{"compound": "H/Si(100)-(2×1) (1 ML, one H per dimer atom)", "system": "N atom (in C9H17HfN2; bonded to 2 C and Hf; one of 2 alike) of the adsorbed product of the step Si-H* + HfCp(NMe2)3 → Si-Hf(C5H5)(NMe2)2* + HNMe2, coverage 0.85 per nm²", "method": "HSE06 ΔSCF on r²SCAN+rVV10 geometries", "remark": "not checked against measurements; the product may have lower forms", "shift in N 1s core-electron binding energy (CEBE) from N coordinated to 2 C and one Hf in an isolated HfCp(NMe2)3 molecule [eV]": -0.20}
{"compound": "aluminum nitride", "system": "defect pair of sulfur incorporated on the nitrogen sublattice and a nitrogen self-interstitial, charge 0, atom: N with 1 S at 1.67 Å and 3 Al at 1.80 to 2.10 Å, 1.7 Å from the defect", "method": "r²SCAN ΔSCF", "remark": "such values missed their lab check; less sure, as charge may have moved towards the hole", "N 1s core-level binding energy shift from the defect-free crystal [eV]": -0.10, "final-state contribution to the N 1s core-level shift relative to the perfect crystal [eV]": 0.03}
{"compound": "amorphous InGaZnO4 bearing 6.9 OH groups per square nanometer", "system": "N atom (bonded to 2 C and Zr, and to Ga of the surface) of intact adsorbed Zr(NMe2)4, coverage 0.86 per nm²", "method": "r²SCAN ΔSCF on r²SCAN+rVV10 geometries", "remark": "not checked against measurements; one small patch, and a learned potential made the glass; the surface is metastable, as it has a lower form; at best metastable, as a reacted form is lower", "N 1s core-level shift relative to N bonded to 2 C and Zr in gas-phase Zr(NMe2)4 [eV]": 0.54, "initial-state term of the N 1s BE shift against N bonded to 2 C and Zr in tetrakis(dimethylamido)zirconium(IV) vapour [eV]": 1.42, "final-state (screening) part of the N 1s shift (relative to N bonded to 2 C and Zr in gaseous Zr(NMe2)4) [eV]": -0.88}
{"compound": "SiO2(101) (α-cristobalite, single SiOH: 4.9 nm⁻²)", "system": "N atom (in C16H36MgN4; bonded to 2 C and Mg; one of 2 alike) of reacted bis(N,N'-diisopropylacetamidinato)magnesium (turned into C16H36MgN4 (with H2 from the slab, on O)), coverage 0.61 per nm²", "method": "HSE06 ΔSCF on r²SCAN+rVV10 geometries", "remark": "not checked against measurements; other products may be lower", "core-level N 1s binding-energy shift (relative to N bonded to 2 C and Mg in gaseous Mg(iPr-amd)2) [eV]": 1.55}
{"compound": "β-Si3N4(0001) with 6.0 NH2 and 6.0 NH per nm²", "system": "N atom (in C9H24HfN3; bonded to 2 C and Hf; accepting an H bond from N; one of 3 alike) of the adsorbed product of the step N-H* + Hf(NEtMe)4 → N-Hf(NEtMe)3* + HNEtMe, coverage 0.67 per nm²", "method": "PBEsol ΔSCF on r²SCAN+rVV10 geometries", "remark": "not checked against measurements; the product may have lower forms", "E_B(N 1s) − E_B(N 1s of N bonded to 2 C and one Hf in gaseous TEMAH) [eV]": -1.49}
{"compound": "4H-silicon carbide", "space_group": "No. 186", "system": "defect pair of boron incorporated on the silicon sublattice and nitrogen incorporated on the carbon sublattice, 4H polytype, charge 0, on the Si site with 4 C at 1.89 to 1.90 Å and the C site with 4 Si at 1.88 to 1.90 Å, atom: N with 3 Si at 1.80 Å, part of the defect", "method": "PBEsol ΔSCF on r²SCAN geometries", "remark": "such values missed their lab check", "N 1s BE shift referenced to the nitrogen-on-carbon defect with charge +1 [eV]": -1.56}
{"compound": "clean RuAl(110)", "system": "N atom (bonded to 2 C and Zr; N-C 1.43 Å, N-Zr 2.08 Å) of intact adsorbed Zr(NMe2)4, coverage 1.00 per nm²", "method": "r²SCAN ΔSCF on r²SCAN+rVV10 geometries", "remark": "not checked against measurements", "N 1s BE shift (adsorbate-free surface WF added, ref. N bonded to 2 C and Zr in TDMAZ gas) [eV]": -0.07, "initial-state part of the N 1s shift (relative to N bonded to 2 C and Zr in gaseous Zr(NMe2)4, after adding the adsorbate-free surface's work function) [eV]": 1.94, "final-state (screening) part of the N 1s shift (relative to N bonded to 2 C and Zr in gaseous Zr(NMe2)4, after adding the adsorbate-free surface's work function) [eV]": -2.01}
{"compound": "bare (010) surface of NiSi (space group Pnma, b < a and b < c)", "system": "N atom (bonded to 3 Si, and to Si of the surface) of intact adsorbed trisilylamine, coverage 0.89 per nm²", "method": "PBEsol ΔSCF on r²SCAN+rVV10 geometries", "remark": "not checked against measurements; the thin slab distorts; the surface is metastable, as it has a lower form; partly dissociated, with a bond stretched by over 18%; at best metastable, as a reacted form is lower", "N 1s chemical shift from nitrogen bonded to 3 Si in the free SiH3(NSi2H6) molecule, vacuum-referenced by adding the adsorbate-free surface's work function [eV]": -0.55}
{"compound": "Ru(0001) fully covered with fcc-site H", "system": "N atom (bonded to 2 H and C, and to Ru of the surface) of intact adsorbed BuNH2, coverage 0.99 per nm²", "method": "PBEsol ΔSCF on r²SCAN+rVV10 geometries", "remark": "not checked against measurements", "core-level N 1s binding-energy shift (relative to N bonded to 2 H and C in gaseous BuNH2, after adding the adsorbate-free surface's work function) [eV]": -0.39}
{"compound": "O-terminated TiN(111) (1 ML of O on the sites of the next N layer, with H on one third of the O atoms)", "system": "N atom (bonded to O, and to 3 Ti of the surface) of intact adsorbed NO, coverage 1.08 per nm²", "method": "RPBE ΔSCF on r²SCAN+rVV10 geometries", "remark": "not checked against measurements; an idealized termination; a bond of the surface opens", "N 1s chemical shift from nitrogen bonded to 3 H in the free NH3 molecule, vacuum-referenced by adding the adsorbate-free surface's work function [eV]": -4.62}
{"compound": "uncovered (110) face of molybdenum", "system": "N atom (bonded to H and 2 C, and to Mo of the surface) of intact adsorbed HNMe2, coverage 0.89 per nm²", "method": "RPBE ΔSCF on r²SCAN+rVV10 geometries", "remark": "not checked against measurements", "core-level N 1s binding-energy shift (relative to N bonded to H and 2 C in gaseous HNMe2, after adding the adsorbate-free surface's work function) [eV]": -0.31}
{"compound": "clean MgO(100)", "system": "N atom (bonded to 3 H, and to Mg of the surface) of intact adsorbed NH3, coverage 0.71 per nm²", "method": "HSE06 ΔSCF on r²SCAN+rVV10 geometries", "remark": "not checked against measurements", "N 1s binding energy shift relative to N bonded to 3 H in gas-phase NH3 [eV]": -0.20}